PET-OMAD-S (machine-learned potential) predicts that Cs4MgCdSn2 in C2/m (C2/m order with 33% unlike pairs) has a configurational energy relative to the ordered C2/m structure containing 100% unlike pairs of 1.247 meV/atom.